Within r²SCAN+U, monoclinic TaNi2Nd3O9 (space group P21/c) is found to have a mean free path at which the normalized cumulative κ_ph reaches 0.5 at 300 K in r²SCAN+U BTE calculations of 37.5 nm and a four-phonon scattering fraction for heat-carrying modes at 300 K from the Boltzmann transport equation with r2SCAN+U of 3.8 %. Mg30FeVO32 (space group P4/mmm) was studied in r²SCAN+U, where its mean free path at which the normalized cumulative κ_ph reaches 0.5 at 300 K in r²SCAN+U BTE calculations equals 171.5 nm and its four-phonon scattering fraction for heat-carrying modes at 300 K from the Boltzmann transport equation with r2SCAN+U equals 3.6 %. PbCoSiO4 (space group P21) was studied in r²SCAN+U, where its mean free path at which the normalized cumulative κ_ph reaches 0.5 at 300 K in r²SCAN+U BTE calculations equals 21.2 nm and its four-phonon scattering fraction for heat-carrying modes at 300 K from the Boltzmann transport equation with r2SCAN+U equals 25.4 %. Within r²SCAN+U, CuZn2(AsO4)2 (space group P-1) is found to have a mean free path at which the normalized cumulative κ_ph reaches 0.5 at 300 K in r²SCAN+U BTE calculations of 35.0 nm and a four-phonon scattering fraction for heat-carrying modes at 300 K from the Boltzmann transport equation with r2SCAN+U of 8.2 %. orthorhombic VTi2O4 (space group Fdd2) was studied in r²SCAN+U, where its mean free path at which the normalized cumulative κ_ph reaches 0.5 at 300 K in r²SCAN+U BTE calculations equals 40.4 nm and its four-phonon scattering fraction for heat-carrying modes at 300 K from the Boltzmann transport equation with r2SCAN+U equals 2.8 %. Within r²SCAN+U, orthorhombic manganese orthogermanate (space group Pbam) is found to have a mean free path at which the normalized cumulative κ_ph reaches 0.5 at 300 K in r²SCAN+U BTE calculations of 20.9 nm and a four-phonon scattering fraction for heat-carrying modes at 300 K from the Boltzmann transport equation with r2SCAN+U of 5.0 %. Within r²SCAN+U, monoclinic W2V2BiTbO12 (space group Pc) is found to have a mean free path at which the normalized cumulative κ_ph reaches 0.5 at 300 K in r²SCAN+U BTE calculations of 48.9 nm and a four-phonon scattering fraction for heat-carrying modes at 300 K from the Boltzmann transport equation with r2SCAN+U of 5.4 %. Within r²SCAN+U, tetragonal Mn4Sr7O15 (space group I4/mmm) is found to have a mean free path at which the normalized cumulative κ_ph reaches 0.5 at 300 K in r²SCAN+U BTE calculations of 39.6 nm and a four-phonon scattering fraction for heat-carrying modes at 300 K from the Boltzmann transport equation with r2SCAN+U of 6.4 %. Within r²SCAN+U, monoclinic CoCa2TeO6 (space group P21/c) is found to have a mean free path at which the normalized cumulative κ_ph reaches 0.5 at 300 K in r²SCAN+U BTE calculations of 24.8 nm and a four-phonon scattering fraction for heat-carrying modes at 300 K from the Boltzmann transport equation with r2SCAN+U of 8.9 %. monoclinic MoPb2O4 (space group P21/c) was studied in r²SCAN+U, where its mean free path at which the normalized cumulative κ_ph reaches 0.5 at 300 K in r²SCAN+U BTE calculations equals 10.2 nm and its four-phonon scattering fraction for heat-carrying modes at 300 K from the Boltzmann transport equation with r2SCAN+U equals 15.9 %. WBO3 (space group C2/c) was studied in r²SCAN+U, where its mean free path at which the normalized cumulative κ_ph reaches 0.5 at 300 K in r²SCAN+U BTE calculations equals 156.3 nm and its four-phonon scattering fraction for heat-carrying modes at 300 K from the Boltzmann transport equation with r2SCAN+U equals 4.0 %. orthorhombic GaMnBiO5 (space group Pbam) was studied in r²SCAN+U, where its mean free path at which the normalized cumulative κ_ph reaches 0.5 at 300 K in r²SCAN+U BTE calculations equals 45.8 nm and its four-phonon scattering fraction for heat-carrying modes at 300 K from the Boltzmann transport equation with r2SCAN+U equals 5.3 %. Within r²SCAN+U, orthorhombic Cu2SrO3 (space group Cmmm) is found to have a mean free path at which the normalized cumulative κ_ph reaches 0.5 at 300 K in r²SCAN+U BTE calculations of 18.8 nm and a four-phonon scattering fraction for heat-carrying modes at 300 K from the Boltzmann transport equation with r2SCAN+U of 6.0 %. Sr2AgCu2V3O12 (space group C2/c) was studied in r²SCAN+U, where its mean free path at which the normalized cumulative κ_ph reaches 0.5 at 300 K in r²SCAN+U BTE calculations equals 8.9 nm and its four-phonon scattering fraction for heat-carrying modes at 300 K from the Boltzmann transport equation with r2SCAN+U equals 11.9 %. monoclinic V2Ti3O9 (space group C2/c) was studied in r²SCAN+U, where its mean free path at which the normalized cumulative κ_ph reaches 0.5 at 300 K in r²SCAN+U BTE calculations equals 44.3 nm, its four-phonon scattering fraction for heat-carrying modes at 300 K from the Boltzmann transport equation with r2SCAN+U equals 6.8 % and its κ_lat/α_linear (300 K, r2SCAN+U) equals 0.99 MW/m. Within r²SCAN+U, triclinic cobalt metavanadate is found to have a mean free path at which the normalized cumulative κ_ph reaches 0.5 at 300 K in r²SCAN+U BTE calculations of 26.0 nm and a four-phonon scattering fraction for heat-carrying modes at 300 K from the Boltzmann transport equation with r2SCAN+U of 7.1 %.